Calculated properties

In2MnZr2S6 in C2/m, neutral Cu interstitial, 33-atom cell by DFT (PBEsol) (remark: not the ground state) → calculated gap between filled and empty levels 0.000 eV
Ba2NiP in R3m by DFT (PBEsol) → lowest optical phonon at the zone centre (negative if imaginary) 62.61 cm⁻¹
W2VSnS8 in Imm2 by rVV10 → density of states within about 0.4 eV of the Fermi level 0.269 states/eV per atom, spin polarisation near the Fermi level 25.14 %, largest spin moment on one atom 1.030 μB
Ca2SnO4 in Imma, substitutional Pb on the Sn site (PbSn), on 1 of 4 sublattice sites by r2SCAN+rVV10 → substitution energy 2.58 eV
IrRh7 in Fm-3m, neutral Rh vacancy defect (VRh) (next to 2 Ir and 10 Rh), 32 atoms per supercell by r2SCAN meta-GGA → density of states within about 0.4 eV of the Fermi level 1.298 states/eV per atom
Ta4TiRu7 in P3m1 by MS0 (remark: doubtful: it includes the strain energy of another functional's geometry) → energy of mixing from Ti5Ru7 and Ta5Ru7 in the P-3m1 structure 5.952 meV/atom
BiSbOS2 in Cmc2_1 by HSE06 hybrid DFT (remark: doubtful: it includes the strain energy of another functional's geometry) → energy of mixing from Bi2OS2 and Sb2OS2 in the Cmc21 structure 10.15 meV/atom
Mg2Zn4S3Se3 in Cm, neutral Se vacancy defect (VSe) (next to 1 Mg and 3 Zn), supercell size: 48 atoms, reference: pure elements by DFT-LDA (remark: doubtful: it includes the strain energy of another functional's geometry) → formation energy 3.91 eV
InGa4As2Sb3 in F222, substitutional Ge on the Ga site (GeGa) (site 2 of 2), on 1 of 12 sublattice sites by r2SCAN meta-GGA → lattice constant a 6.055 Å, lattice constant b 6.055 Å, lattice constant c 30.26 Å, mean distance from the doped site to its 4 nearest neighbours 2.621 Å, change in volume per atom 0.841 %
HfTi2NbN4 in P4mm, substitutional Fe on the Ti site (FeTi) (site 1 of 2), on 1 of 8 sublattice sites by PET-OMat-S (machine-learned potential) → substitution energy 3.45 eV
ScCoGe, (10-10) film, about 11 Å thick (on the ordered crystal's own axes) by DFT-LDA → density of states within about 0.2 eV of the Fermi level 0.881 states/eV per atom
TaNbW14 in Cmmm, neutral Ta-on-W antisite (site 2 of 6), 32-atom cell, from the pure elements by PET-OMAD-S (machine-learned potential) → formation energy -0.26 eV
TaNbPd12Zn2 in I4/mmm by r2SCAN meta-GGA → formation energy -0.48 eV/atom
BaO in P6_3/mmc, (10-10) surface plane, 7.8 Å thick film by DFT (PBEsol) → surface energy 0.45 J/m2
Ca3Mg4 in P6_3/m by r2SCAN meta-GGA → volume 30.5 Å³/atom
Ga2AlP3 in F222 by DFT (PBEsol) → formation energy -0.06 eV/atom
Zr2GaC in R-3m by HISS → density of states within about 0.4 eV of the Fermi level 0.241 states/eV per atom
Mg3Hf3Zr in P6_3/m, (0001) surface plane, 7.4 Å thick film by HSE06 hybrid DFT → work function 3.99 eV
Sr6Se2TeS3 in Cm by DFT-LDA → calculated band gap 2.01 eV
Ti3B4 in C2/m by r2SCAN meta-GGA → lattice constant a 4.449 Å, lattice constant b 13.72 Å, lattice constant c 3.033 Å
ordered Sr0.5Ca1.5Zn in P4/mmm, (110) surface plane, 10.5 Å thick film by HSE06 hybrid DFT (remark: doubtful) → density of states within about 0.2 eV of the Fermi level 0.782 states/eV per atom
ordered InSe0.75S0.25 in Pm by DFT-LDA → hole mass (harmonic mean over directions) 0.129 m_e
CeRhIn5 in P4/mmm, substitutional Ru on the Rh site (RuRh), on 1 of 4 sublattice sites by DFT-LDA → density of states within about 0.4 eV of the Fermi level 1.339 states/eV per atom, spin polarisation near the Fermi level 32.16 %, net spin moment of the cell 2.23 μB, largest spin moment on one atom 0.482 μB
ordered MgSe0.5S0.5 in P4/mmm by DFT (PBEsol) → static dielectric constant 18.0
ordered Cu7In0.5Ga0.5 in P4/mmm, neutral antisite Ga on the Cu sublattice (GaCu) (site 2 of 5), 32 atoms per supercell by r2SCAN meta-GGA → mean outward shift of the defect site's first shell of neighbours 0.016 Å, largest shift of a host atom 0.020 Å
CaRh2GeP in I4mm, (100) surface, 6.0 Å film by SevenNet-0 (machine-learned potential) → surface energy 1.08 J/m2
Pt6Ni5Si in Cmmm, (010) surface plane, 17.3 Å thick film by DFT-LDA → density of states within about 0.2 eV of the Fermi level 1.489 states/eV per atom, spin polarisation near the Fermi level -41.11 %, largest spin moment on one atom 0.693 μB
AgSO4 in I-4, (100) surface plane, 11.7 Å thick film by r2SCAN meta-GGA → surface energy 0.22 J/m2
CdHg3Te4 in I-42m, neutral Cd vacancy, 32-atom cell, from the pure elements by PET-MAD-S 1.6 (machine-learned potential) → formation energy 2.15 eV
In4NPAs2 in Pm, Cd substituting for In (site 1 of 4), 1 in 16 by PET-OMat-S (machine-learned potential) → substitution energy 0.77 eV
ScZrPtPd, (110) film, about 9 Å thick, with Ni for the outermost Pd by DFT (PBEsol) → mean distance to the nearest neighbour 2.629 Å, height between the outermost atoms 7.208 Å, distance from a replaced site to the nearest atom of the rest of the film 2.508 Å
α-Ta2C in P-3m1, substitutional Cl on the C site (ClC), doped with 16.7% chlorine by HSE06 hybrid DFT → density of states within about 0.4 eV of the Fermi level 0.328 states/eV per atom